r²SCAN on HSE06 geometries predicts that substitutional niobium (NbC) in diamond (C) (charge 0, spin 1/2, about D2d symmetry, nucleus: C with 4 C at 1.52 to 1.55 Å, 3.95 Å from the atom with the most spin, mean of 8 alike) (remark: in a test radical the isotropic part was over 25% off the all-electron value) has an A_iso(¹³C) of 2.29 MHz and a dipolar part of the ¹³C hyperfine interaction, (A∥ − A_iso)/2 of 0.57 MHz.

PBEsol on HSE06 geometries predicts that a substitutional magnesium impurity at the silicon site next to a substitutional magnesium impurity at the silicon site (MgSi–MgSi) in 4H-SiC (4H polytype, charge -1, spin 3/2, on the hexagonal site of Si and the quasi-cubic site of Si, about C1 symmetry, nucleus: C with 3 Si at 1.85 to 1.87 Å and 1 Mg at 2.17 Å, 3.52 Å from the atom with the most spin) has an A_iso(¹³C) of 7.55 MHz, a dipolar part of the ¹³C hyperfine interaction, (A∥ − A_iso)/2 of 10.6 MHz and a site spin magnetisation (Voronoi-cell integration) of 0.343 electrons.